Q: What does HSE06 hybrid DFT give for Rb3LiMn2Br8 (P-3m1, #164)?
A: The calculated E_g (direct) is 4.78 eV.

Q: What does r2SCAN meta-GGA give for Ca2RhC2 (P-3m1, #164)?
A: The σ_abs/V for a small spherical nanoparticle in water at λ = 400–700 nm is 18 μm²/μm³ and the σ_abs/V for a small spherical nanoparticle in water at λ = 700–1350 nm is 12 μm²/μm³.

Q: What does r2SCAN meta-GGA give for Ni6SnGe (P4/mmm, #123)?
A: The total DOS at the Fermi energy calculated with SOC is 0.51 per eV per atom.

Task: estimate the r2SCAN+rVV10 result for Li2PdCl5 (Cmcm, #63).
Answer: orbital-resolved DOS at E_F for Pd 4d (eV⁻¹ per Pd atom) 0.25 and orbital-resolved DOS at E_F for Cl 3p (eV⁻¹ per Cl atom) 0.058